Computed values

Zr2Sn in I4/mcm was studied in PET-OMat-S (machine-learned potential), where its wavenumber of the lowest-lying optical phonon at the Brillouin zone centre (negative if imaginary) equals 57.94 cm⁻¹.

AuGaSe2 in I-42m was studied in GGA-PBEsol, where its wavenumber of the lowest-lying optical phonon at the Brillouin zone centre (negative if imaginary) equals 45.65 cm⁻¹.

SnZn2Sb2 in I4cm was studied in r²SCAN, where its wavenumber of the lowest-lying optical phonon at the Brillouin zone centre (negative if imaginary) equals -49.58 cm⁻¹.

Ag4Al5 in I4/mmm was studied in GGA-PBEsol, where its wavenumber of the lowest-lying optical phonon at the Brillouin zone centre (negative if imaginary) equals 52.52 cm⁻¹.

ScSnO2 in R-3m was studied in GGA-PBEsol, where its wavenumber of the lowest-lying optical phonon at the Brillouin zone centre (negative if imaginary) equals 61.51 cm⁻¹.

Co3Zn in P4/mmm was studied in PET-OMat-S (machine-learned potential), where its wavenumber of the lowest-lying optical phonon at the Brillouin zone centre (negative if imaginary) equals 139.9 cm⁻¹.

Within MACE-MPA-0 (machine-learned potential), MgMnSi in P4/nmm is found to have a wavenumber of the lowest-lying optical phonon at the Brillouin zone centre (negative if imaginary) of 147.0 cm⁻¹.

CuGa2Te4 in I-42m was studied in PET-OMAD-S (machine-learned potential), where its wavenumber of the lowest-lying optical phonon at the Brillouin zone centre (negative if imaginary) equals 59.80 cm⁻¹.